Calculated properties

* ScPt7 (space group Fm-3m, no. 225), point defect Vac_Sc^0, 32-atom cell: TM density of states within about 0.4 eV of the Fermi level 1.018 states/eV per atom
* Mg6Ag2Ga (space group P-3m1, no. 164), point defect Vac_Ag^0, 36-atom cell: HSE06 hybrid DFT density of states within about 0.4 eV of the Fermi level 0.266 states/eV per atom
* Rb2NaRuF6 (space group Fm-3m): DFT (PBEsol) density of states within about 0.4 eV of the Fermi level 0.457 states/eV per atom, spin polarisation near the Fermi level -82.36 %, largest spin moment on one atom 0.680 μB
* Mg14GaSn (space group P4/mmm, no. 123): DFT-LDA density of states within about 0.4 eV of the Fermi level 0.411 states/eV per atom